compound  symmetry  theory  result
Cs5Se2I  I4/mcm  r2SCAN+rVV10  mean Bader basin volume (Cs) 41.4 Å³; mean Bader basin volume (Se) 47.8 Å³; mean Bader basin volume (I) 60.8 Å³
Bi(SO₃)F  P2₁/m, No. 11  DFT-r2SCAN  mean Bader basin volume (Bi) 18.5 Å³; mean Bader basin volume (S) 14.5 Å³; mean Bader basin volume (O) 16.3 Å³; mean Bader basin volume (F) 17.6 Å³
Hf₂ON₂  P1, No. 1  DFT-r2SCAN  energy above hull 2 meV/atom; cohesive energy 7.49 eV/atom; density 10.49 g/cm³; formation energy with spin-orbit coupling -2.462 eV/atom
HgSb₂  Cmcm, No. 63  r2SCAN+rVV10  density 8.61 g/cm³
Sc₂Zn₂Ge₃  C2/m, No. 12  DFT-r2SCAN  mean Bader basin volume (Sc) 11.7 Å³; mean Bader basin volume (Zn) 15.6 Å³; mean Bader basin volume (Ge) 24.8 Å³
Rh₂Ga₃  P3̄m1, No. 164  DFT-r2SCAN  reflectance (450 nm) 42 %; reflectance (550 nm) 52 %; reflectance (633 nm) 50 %; reflectance (650 nm) 48 %
Sr₃MgIn  Cmcm, No. 63  DFT-r2SCAN  volume 38.8 Å³/atom
Ca₆Ga₂O  P2₁/c, No. 14  DFT-r2SCAN  electrons outside the atoms per formula unit 0.53